compound, symmetry, system, method, remark, result
gas-phase ion-pair formation e⁻ + GaCl(OMe) → GaCl⁻ + OCH3⁺ (rearranged) + e⁻, -, -, r2SCAN-D4//ωB97X-D3(BJ), not checked against measurements, thermodynamic threshold (T = 0 K) 8.62 eV
hydroxylated α-cristobalite SiO₂(101) with 4.9 single silanols per nm², -, "reaction OH* + EtSH → SEt* + H2O (surface group's replacement), periodic surface cell, 1.63 nm²", transition-state theory on HSE06-D3(BJ)//r2SCAN+rVV10, not checked against measurements, log10 k_ads→TS (k in s⁻¹) at 300 °C -1.6; log10 k_ads→TS (k in s⁻¹) at 400 °C 0.4
hydrogenated amorphous silicon carbonitride (SiCN:H) with 21% H (modelled as Si46N32C26H28), -, "one CO molecule, at one cell's bottleneck, centred 1.66 Å from the nearest atom of the undisturbed glass, closest contact C to H 1.96 Å, at the transition state", r2SCAN+rVV10, "the glass is a bond-switching model; for the intact gas, which may also react with the glass; the gas reacts beyond the saddle", atoms-in-molecules (AIM) net molecular charge -0.12 e; guest molecule bond length 1.142 Å; largest shift in position of a host atom 1.47 Å; strain energy stored in the glass 0.38 eV
gas-phase silylation Ru(CH3)Cp(CO)2 + SiH4 → Ru(SiH3)Cp(CO)2 + CH4, -, -, PW6B95-D3(BJ)//ωB97X-D3(BJ), "not checked against measurements; part of the path wasn't followed, so the barrier may be higher", "enthalpy of activation at 298 K (singlet pathway, from separated reactants) 149.3 kJ mol⁻¹"
amorphous In-Ga oxide (In:Ga = 2:1), -, "In atom (neighbours O at 2.15, 2.16, 2.22, 2.33, 2.38 and 2.63 Å; H at 1.82 Å; nearest metal Ga at 3.12 Å; 1.82 Å from the defect) at an O vacancy holding one H (charge +1; as H on metal; the missing O was bonded to 2 In and 1 Ga; nearest metals In at 2.0 Å, In at 2.1 Å, Ga at 2.8 Å, In at 3.1 Å and Ga at 3.2 Å)", HSE06 on r2SCAN geometries, "such values missed their lab check, which had only other elements; a learned potential made the glass; includes a lasting rearrangement of the glass", ¹¹⁵In C_Q -263 MHz; quadrupolar asymmetry 0.69
CH₃Cl* → CH₃* + Cl* on Mo(111), -, -, RPBE//rev-vdW-DF2, -, "E_TS − E_IS, with the adsorbed reactant as initial state 0.59 eV; apparent activation energy relative to the gas-phase reactant 0.48 eV"
cubic TiN, Fm3̄m, "freestanding [110]-oriented nanowire, 0.57 nm in diameter,, wire stoichiometry Ti₄N₄, 8 atoms in the 1D unit cell, temperature 300 K, axial current flow", RPBE on rescaled r2SCAN geometries, "not checked against measurements; gapped, so only thermal carriers conduct and the value is very unsure", "conductance in the ballistic limit 0.944 G₀; Sharvin conductance per unit area 0.283 ×10¹⁵ S/m²; ballistic G/A as a fraction of the bulk value 0.230; conductivity relative to bulk at the same constant relaxation time 0.0637; ballistic conductance fraction max(G↑, G↓)/(G↑ + G↓) 50 %"
MoC, P-6m2, "Al migration by the vacancy mechanism, on Mo's site, paired with a vacancy of Mo", DFT (r2SCAN), not checked against measurements, binding energy of the solute–vacancy pair (positive values mean binding) 0.49 eV
orthorhombic HfO₂, Pca2₁, "Al_Hf, charge 0, spin 1/2, about C1 symmetry, nucleus: O with 3 Hf at 2.01 to 2.22 Å, 2.67 Å from the atom with the most spin", hybrid DFT (HSE06), "a lower, rearranged state exists; the electron may be partly the host's own", "¹⁷O isotropic hyperfine coupling constant -10.6 MHz; oxygen-17 anisotropic hyperfine constant b, defined by A∥ = a + 2b -9.38 MHz; ¹⁷O NQCC 1.88 MHz; η_EFG 0.48; atomic spin population (Voronoi partitioning) 0.052 electrons; PAW-sphere s spin population of the atom 0.002 electrons"
β-Si₃N₄(0001) surface with 6.0 OH/nm² and 6.0 NH/nm², -, "ordered monolayer of the silanetriol C6H8O3Si (O-H* + R-Si(OH)3 → O-Si(OH)2R* + H2O, R = phenyl), 2-molecule cell, 4 molecules/nm²", BEEF-vdW on rev-vdW-DF2 geometries, not checked against measurements; the silanes aren't cross-linked, energy change per molecule on reaction of the gas with the uncoated surface (negative if energy is released) -0.43 eV
Cl-covered Si(001)-2×1, -, "band of the symmetric Si-Cl stretch of Cl bonded to Si (mixed with the Ge-Si stretch of Si bonded to three Cl and Ge; skeletal bend at Si bonded to three Cl and Ge; one mode per cell) at the reacting site after the step SiCl2(g) + Cl* → SiCl3* (at a surface Ge atom next to Si), 2.4 nm² cell", DFT-PBEsol, not checked against measurements; the product may have lower forms, IR intensity per cell with the field normal to the surface 19 km/mol
Ge(111) surface with Cl termination, -, "reaction SiH3(g) + Cl* → SiH3Cl(g) (abstraction by a radical) at a surface Ge atom, periodic surface cell, 1.25 nm²", transition-state theory on HSE06-D3(BJ)//r2SCAN+rVV10 with a ωB97M-V cluster correction, r2SCAN+rVV10 missed its lab check on barriers, "log₁₀ of the rate of crossing the barrier from the gas, per free site, in s⁻¹, at p = 1 Torr and T = 300 °C 3.2; log₁₀ of the rate of crossing the barrier from the gas, per free site, in s⁻¹, at p = 1 Torr and T = 400 °C 3.4; log₁₀ of the rate of crossing the barrier from the gas, per free site, in s⁻¹, at p = 1 Torr and T = 500 °C 3.6; log10 k_ads→TS (k in s⁻¹) at 300 °C 10.6"
polar orthorhombic (Pca21) ZrO₂ with La on 6.25% of the cation sites and W on 3.12% of the cation sites, -, "no applied stress, one SQS realization with cell contents Zr₂₉La₂WO₆₄", r2SCAN+rVV10, -, effective number of nearest neighbors of La 6.8; average bond length of La 2.376 Å; effective number of nearest neighbors of Zr 6.6; average bond length of Zr 2.147 Å; effective number of nearest neighbors of W 5.9; average bond length of W 1.955 Å
uncharged aqueous species [IrCl₄(H₂O)₂], -, S = 1/2 state in an octahedral environment, ωB97M-V/SMD//B3LYP-D4 with no outer waters, -, partial charge on Ir from IAO population analysis 1.29 e; IAO charge per coordinated Cl (avg.) -0.43 e; average IAO charge per water ligand 0.22 e; IAO partial charge of the most positively charged hydrogen atom 0.452 e; atomic spin population of iridium 0.74
perovskite CdHfO3, -, "stress-free, space group R3c, pseudocubic axes a ≤ b ≤ c, single domain at 0 K and fixed strain", DFT-PBEsol, not checked against measurements, static dielectric constant ε_0 in the a direction 25.6; ε_b(0) 25.6; c-axis static dielectric constant 25.6
wurtzite GaN, P6₃mc, "Ge_Ga–v_Ga center, charge 0, spin 1, about C1 symmetry, nucleus: Ga with 4 N at 1.92 to 1.97 Å, 4.76 Å from the atom with the most spin", DD-PBE0 on HSE06 geometries, the isotropic part lacks core polarization, Fermi contact term for ⁶⁹Ga -49.0 MHz; Ga-69 dipolar hyperfine constant A_dip (A∥ = A_iso + 2A_dip) 0.47 MHz
TiO₂ in the rutile structure with Sn occupying 1 of the Ti sites in 8 formula units, -, "film orientation (110), coherent with IrO₂ substrate, space group P1, ideal rutile basis with a ≤ b", DFT-PBEsol, "the same calculation in r2SCAN+rVV10 missed its lab check; the cell is polar, so this may be a frozen ferroelectric's response; r2SCAN+rVV10 missed a lab check of how strain shifts anatase's soft mode; undoped rutile TiO2 comes out much too soft", soft-mode frequency (E ∥ a) 38 cm⁻¹; soft-mode frequency (E ∥ b) 38 cm⁻¹; soft-mode wavenumber along c 38 cm⁻¹; soft-mode dielectric strength normalised to the sum over all polar phonons (E ∥ a) 0.55; proportion of the ionic dielectric response along b arising from the soft phonon 0.58; Δε_soft/ε_ion along c 0.11
"hexagonal SiC (4H, P6₃mc) with 3.0×10²¹ Al atoms/cm³ occupying 6.25% of the C positions", -, "neutral dopant in a periodic supercell, hexagonal site with 4 Si neighbors, undoped r2SCAN lattice parameters, 3m site symmetry, without SOC", HSE06 on r2SCAN geometries, "not checked against measurements; another form is close in energy, and other methods may prefer it", "band velocity relative to the undoped band's (corrected for the array's band folding, valence band, at the level that one hole per dopant would reach) 0.76; spectral weight remaining in the unfolded VB where the Fermi level would lie for one hole per dopant 64 %; share of the band on Al (valence band, at the level that one hole per dopant would reach) 0.2 %; share of the band on the replaced atom before doping (valence band, at the level that one hole per dopant would reach) 4.6 %"
H₂O* → OH* + H* on Ru(101̄5), -, -, r2SCAN+rVV10//rev-vdW-DF2, the same calculation in rev-vdW-DF2 missed its lab check, "E_TS − E_IS, with the adsorbed reactant as initial state 0.54 eV; apparent activation energy relative to the gas-phase reactant -0.46 eV"
the gas-phase ion-pair formation e⁻ + Rh(allyl)2 → Rh(allyl)⁺ + allyl⁻ + e⁻, -, -, PBE0-D3(BJ)//ωB97X-D3(BJ), not checked against measurements, thermodynamic threshold (T = 0 K) 9.00 eV
gas-phase ion-pair formation e⁻ + Ga(allyl)Me → GaMe⁺ + allyl⁻ + e⁻, -, -, PBE0-D3(BJ)//ωB97X-D3(BJ), not checked against measurements, thermodynamic threshold (T = 0 K) 8.14 eV
hydroxylated m-ZrO₂(1̄11) slab carrying 4.5 bridging OH per nm², -, "reaction O-H* + HfCl4 → O-HfCl3* + HCl at a full inhibitor layer of butanethiol (bound by BuSH + OH* → C4H9S* + H2O; 3.0 per nm²), less one molecule per cell,, surface cell area 1.33 nm², p = 10 Pa", transition-state theory on r2SCAN+rVV10, "not checked against measurements; from a constrained structure, not a true saddle; the products lie above the transition state; with estimated vibrations", "log10 of the site-normalised net rate (s⁻¹) at 150 °C, parallel reactions not considered -0.1; log10 of the site-normalised net rate (s⁻¹) at 250 °C, parallel reactions not considered 2.9; log10 of the site-normalised net rate (s⁻¹) at 350 °C, parallel reactions not considered 4.0"
intermediate of the gas-phase oxidative addition Rh(acac) + SiH2Cl2 → Rh(SiH2Cl)(acac)Cl, -, "triplet, with both the old and the new bonds, off the path; acac: acetylacetonate", PW6B95-D3(BJ)//ωB97X-D3(BJ), not checked against measurements; a ground state's spin is unsure, "H_rel (298 K, separated reactants as zero) -120.3 kJ mol⁻¹"
amorphous Al2O3 with 7.2 OH per nm², -, "reaction O-H* + MoCl5 → O-MoCl4* + HCl at a full inhibitor layer of HCOOH (bound by HCOOH + OH* → CHO2* + H2O; 4.5 per nm²), 1.11 nm² cell", r2SCAN+rVV10, an unconfirmed saddle; one patch of a glass that a learned potential made; other bonds change too; the slab has a lower form, net Bader charge of the reacting O atom at the TS -1.28 e; net Bader charge of the reacting H atom at the TS 0.41 e; net Bader charge of the reacting Mo atom at the TS 2.32 e; net Bader charge of the reacting Cl atom at the TS -0.43 e